Simulation summary

Q: What does PBEsol give for monoclinic Hf0.5Zr0.5O2 (P21/c) with uncompensated O vacancies on 3.12% of O sites (clamped to the polar phase's (001) plane at -2% biaxial strain, in its own lowest orientation, one quasi-random Hf16Zr16O62 cell) (remark: not checked against measurements)?
A: The energy difference from the polar Pca2_1 film, E − E_film(Pca2_1) is -35.6 meV per formula unit.

Task: estimate the LDA result for antipolar orthorhombic (Pbca) Hf0.5Zr0.5O2 doped with 12.5 cat.% Ce (clamped to the polar phase's (111) plane at +2% biaxial strain, in its own lowest orientation, one quasi-random Hf14Zr14Ce4O64 cell) (remark: not checked against measurements).
Answer: energy difference from the polar Pca2_1 film, E − E_film(Pca2_1) 2.0 meV per formula unit

Task: estimate the PBEsol result for polar orthorhombic (Pca21) ZrO2 with Ca on 6.25% of the cation sites and compensating vacancies on 3.12% of the O sites (clamped to the polar phase's (001) plane at 0% biaxial strain, in its own lowest orientation, one quasi-random Zr30Ca2O62 cell) (remark: not checked against measurements; the polar phase is strongly distorted; the best-oriented polar phase is strongly distorted).
Answer: energy difference from the polar Pca2_1 film, E − E_film(Pca2_1) 0.0 meV per formula unit

Q: What does LDA give for antipolar orthorhombic Pbca Hf0.5Zr0.5O2 (clamped to the polar phase's (011) plane at +3% biaxial strain, in its own lowest orientation, one quasi-random Hf16Zr16O64 cell) (remark: not checked against measurements)?
A: The energy difference from the polar Pca2_1 film, E − E_film(Pca2_1) is -1.4 meV per formula unit.

Task: estimate the r²SCAN+rVV10 result for monoclinic (P21/c) ZrO2 with uncompensated vacancies on 1.56% of the O sites (clamped to the polar phase's (001) plane at -2% biaxial strain, in its own lowest orientation, Zr32O63 cell) (remark: not checked against measurements).
Answer: energy difference from the polar Pca2_1 film, E − E_film(Pca2_1) -20.8 meV per formula unit

Q: What does PBEsol give for orthorhombic antipolar HfO2 (space group No. 61, Pbca) containing barium on 6.25% of its cation sites and charge-balancing oxygen vacancies on 3.12% of its O sites (clamped to the polar phase's (111) plane at 0% biaxial strain, in its own lowest orientation, one quasi-random Hf30Ba2O62 cell) (remark: not checked against measurements)?
A: The energy difference from the polar Pca2_1 film, E − E_film(Pca2_1) is -23.5 meV per formula unit.

Task: estimate the r²SCAN result for HfO2 (Pca2₁) doped with Ce at 12.5% of the cation sublattice (clamped to the polar phase's (001) plane at +2% biaxial strain, in its own lowest orientation, one quasi-random Hf28Ce4O64 cell) (remark: not checked against measurements).
Answer: energy difference from the polar Pca2_1 film, E − E_film(Pca2_1) -14.0 meV per formula unit

Task: estimate the PBEsol result for Ga-substituted m-phase ZrO2 (P21/c) with a Ga cation fraction of 6.25% and a compensating O-vacancy fraction of 1.56% (clamped to the polar phase's (001) plane at +1% biaxial strain, in its own lowest orientation, one quasi-random Zr30Ga2O63 cell) (remark: not checked against measurements).
Answer: energy difference from the polar Pca2_1 film, E − E_film(Pca2_1) -44.6 meV per formula unit

Task: estimate the r²SCAN result for polar orthorhombic (Pca21) ZrO2 with Y on 12.5% of the cation sites and compensating vacancies on 3.12% of the O sites (clamped to the polar phase's (111) plane at 0% biaxial strain, in its own lowest orientation, one quasi-random Zr28Y4O62 cell) (remark: not checked against measurements; a more distorted form of the stress-free polar phase is lower).
Answer: energy difference from the polar Pca2_1 film, E − E_film(Pca2_1) 0.0 meV per formula unit

Task: estimate the HSE06 on r²SCAN+rVV10 geometries result for antipolar orthorhombic (Pbca) HfO2 with Y on 6.25% of the cation sites and compensating vacancies on 1.56% of the O sites (clamped to the polar phase's (001) plane at +2% biaxial strain, in its own lowest orientation, one quasi-random Hf30Y2O63 cell) (remark: not checked against measurements).
Answer: energy difference from the polar Pca2_1 film, E − E_film(Pca2_1) -12.7 meV per formula unit

Q: What does r²SCAN give for antipolar orthorhombic (Pbca) Hf0.5Zr0.5O2 with Ba on 6.25% of the cation sites and compensating vacancies on 3.12% of the O sites (clamped to the polar phase's (111) plane at -2% biaxial strain, in its own lowest orientation, one quasi-random Hf15Zr15Ba2O62 cell) (remark: not checked against measurements)?
A: The energy difference from the polar Pca2_1 film, E − E_film(Pca2_1) is -34.8 meV per formula unit.

Task: estimate the r²SCAN result for polar orthorhombic (Pca21) Hf0.5Zr0.5O2 with Sc on 12.5% of the cation sites and compensating vacancies on 3.12% of the O sites (clamped to the polar phase's (001) plane at 0% biaxial strain, in its own lowest orientation, one quasi-random Hf14Zr14Sc4O62 cell) (remark: not checked against measurements).
Answer: energy difference from the polar Pca2_1 film, E − E_film(Pca2_1) 0.0 meV per formula unit